Calculated properties

* ZnNi2V2O8 (Cmce, orthorhombic): LDA+U net magnetization 0.31 μB/atom
* gamma′-Ni3Al, under biaxial strain of +1.2% in the (110) plane: HISS net magnetization 0.30 μB/atom [measured: unstrained Ni3Al (L12, Pm-3m): saturation moment per atom = 0.0575 μB]
* BaCrF6 (R-3m, rhombohedral), at a pressure of 12 GPa: r2SCAN net magnetization 0.25 μB/atom
* Cs2NiBr5 (I4mm, tetragonal): LDA net magnetization 0.12 μB/atom
* L12 VPd3, uniaxial strain ∥ [111]: +2.25%, transverse dimensions constant: r2SCAN+SOC (remark: not the ground state) net magnetization 0.34 μB/atom
* HfMnFe6Al4 (C2/m, monoclinic): optB86b-vdW+SOC net magnetization 0.32 μB/atom
* CoMo3 (Immm, orthorhombic), -0.5% uniaxial strain parallel to [001]: r2SCAN+rVV10 net magnetization 0.52 μB/atom
* Mo6CoCu (Pm-3, cubic): r2SCAN net magnetization 0.28 μB/atom